First-principles data

| Formula | Symmetry | Method | V/N [Å3/atom] |
|---|---|---|---|
| Mg₃Zr₂ | R-3m, #166 | HISS | 23.7 |